amorphous Si3N4 with surface densities of 4.3 NH2 and 4.3 NH per nm², reaction Ru(acac)2(CO)2 → RuC12H14O6* (in which the surface's Si-N bond parts; Ru(acac)2(CO)2 = bis(acetylacetonato)dicarbonylruthenium), 2.33 nm² surface unit cell, gas-phase pressure of 10 Pa by transition-state theory on HSE06-D3(BJ)//r²SCAN+rVV10 (remark: r2SCAN+rVV10 missed its lab check on sticking probabilities; its edge-sharing tetrahedra may be unusually reactive; one patch of a glass that a learned potential made; the slab has a lower form) => Arrhenius E_a of the reaction from the adsorbed state at 250 °C 1.38 eV, log10 k_fwd (k_fwd in s⁻¹, adsorbed reactant) at 250 °C -2.3, log10 of the back-reaction rate constant in s⁻¹ at 250 °C 2.1, log10 of forward reaction events per site per second at 250 °C, disregarding the reverse reaction -7.7
amorphous HfO2 with 6.7 F per nm², reaction F* + Hf(MeCp)2Me(OMe) → OMe* + Hf(MeCp)2MeF (Hf(MeCp)2Me(OMe) = methoxo(methyl)bis(methylcyclopentadienyl)hafnium), 1.19 nm² cell by rev-vdW-DF2//r²SCAN+rVV10 (remark: not checked against measurements; one patch of a glass that a learned potential made; the slab has a lower form) => reaction energy to the adsorbed products, relative to the separated reactants -1.05 eV, energy of the separated products relative to the separated reactants -0.20 eV, energy required to desorb the gaseous product 0.85 eV